{"formula": "TiPd7", "sg": "Fm-3m", "case": "+1.5% biaxial strain in the (001) plane", "xc": "PBEsol", "density of states within about 0.2 eV of the Fermi energy [states/eV per atom]": 1.094, "strain energy [meV/atom]": 3.345, "mean in-plane stress σ∥ (positive = tensile) [GPa]": 2.518}
{"formula": "tetragonal Sr-Zn-Ga compound SrZn₃Ga", "sg": "I4mm", "xc": "r2SCAN+D3(BJ)", "density of states within about 0.2 eV of the Fermi energy [states/eV per atom]": 0.402}
{"formula": "orthorhombic Ta-Pd compound TaPd₂", "sg": "Immm", "case": "biaxial ε∥ = -0.75%, (100) plane", "xc": "PBEsol", "density of states within about 0.2 eV of the Fermi energy [states/eV per atom]": 0.577, "⟨vF⟩ [10⁵ m/s]": 5.202, "strain energy [meV/atom]": 1.859, "mean in-plane stress σ∥ (positive = tensile) [GPa]": -2.572}
{"formula": "L12 MnPt3", "sg": "Pm-3m", "case": "-0.8% biaxial strain in the (110) plane", "xc": "HLE17", "density of states within about 0.2 eV of the Fermi energy [states/eV per atom]": 0.849, "⟨vF⟩ [10⁵ m/s]": 4.149, "spin polarization near the Fermi level [%]": -10.70, "largest single-site spin moment (m_max) [μ_B]": 4.301, "observed": "unstrained MnPt3 (Pm-3m): ordered moment 3.6 μB (for Mn)"}
{"formula": "Pd7Ag", "sg": "Fm-3m", "xc": "rev-vdW-DF2", "remark": "doubtful", "density of states within about 0.2 eV of the Fermi energy [states/eV per atom]": 1.563}
{"formula": "trigonal HfMo₃C₂N₂", "sg": "P3̄m1", "case": "cell parameters taken from NbMo₃C₂N₂", "xc": "optB88-vdW", "density of states within about 0.2 eV of the Fermi energy [states/eV per atom]": 0.237}
{"formula": "orthorhombic Y-Ir-Cu compound Y₂Ir₂Cu", "sg": "Immm", "case": "-4.5% [010] uniaxial strain", "xc": "HSE06", "density of states within about 0.2 eV of the Fermi energy [states/eV per atom]": 0.457, "strain energy [meV/atom]": 13.75, "σ_uniaxial (tensile > 0) [GPa]": -4.949}
{"formula": "tetragonal Al-Au-Cu compound Al₄AuCu", "sg": "I422", "xc": "r2SCAN", "remark": "doubtful", "density of states within about 0.2 eV of the Fermi energy [states/eV per atom]": 0.336}
{"formula": "tetragonal strontium zinc aluminum germanide (SrZn₂AlGe)", "sg": "I4mm", "xc": "r2SCAN", "density of states within about 0.2 eV of the Fermi energy [states/eV per atom]": 0.228, "unscreened plasma energy averaged over polarisation directions [eV]": 4.620, "free-carrier plasma energy in the ab plane [eV]": 5.191, "unscreened plasma frequency along c [eV]": 3.184, "⟨ρλ⟩ (orientational average) [10⁻¹⁶ Ω m²]": 20.68, "ρλ figure of merit for basal-plane transport [10⁻¹⁶ Ω m²]": 17.12}
{"formula": "beta-Sn", "sg": "I41/amd", "case": "+1.2% biaxial strain in the (100) plane", "xc": "MS1", "density of states within about 0.2 eV of the Fermi energy [states/eV per atom]": 0.453, "⟨vF⟩ [10⁵ m/s]": 13.16, "strain energy [meV/atom]": -1.633, "mean in-plane stress σ∥ (positive = tensile) [GPa]": -0.172}
{"formula": "orthorhombic ordered Ta₀.₅Nb₀.₅N", "sg": "Pmma", "xc": "SCAN", "density of states within about 0.2 eV of the Fermi energy [states/eV per atom]": 0.176}
{"formula": "tetragonal calcium gold copper germanide (CaAuCuGe₂)", "sg": "I4̄m2", "xc": "optB88-vdW", "density of states within about 0.2 eV of the Fermi energy [states/eV per atom]": 0.310}
{"formula": "orthorhombic Ru-Rh compound Ru₇Rh", "sg": "Cmm2", "xc": "LAK", "density of states within about 0.2 eV of the Fermi energy [states/eV per atom]": 0.808}
{"formula": "trigonal Ca-Au-Ag-Zn compound CaAu₂AgZn₂", "sg": "P3̄m1", "case": "-3% (0001) biaxial strain, out-of-plane dimension fixed", "xc": "PBEsol", "density of states within about 0.2 eV of the Fermi energy [states/eV per atom]": 0.334, "strain energy [meV/atom]": 28.21, "mean in-plane stress σ∥ (positive = tensile) [GPa]": -8.894}
{"formula": "TiGeS2Se2", "sg": "P-3m1", "xc": "r2SCAN+rVV10", "density of states within about 0.2 eV of the Fermi energy [states/eV per atom]": 0.156, "G_VRH [GPa]": 23.56, "Young's modulus (Voigt–Reuss–Hill average) [GPa]": 58.94, "elastic tensor component C11 [GPa]": 140.1, "elastic tensor component C12 [GPa]": 37.63, "elastic tensor component C13 [GPa]": 10.67}
{"formula": "tetragonal SnNI", "sg": "P4/nmm", "case": "cell parameters taken from CeNI", "xc": "LDA+U", "density of states within about 0.2 eV of the Fermi energy [states/eV per atom]": 0.762}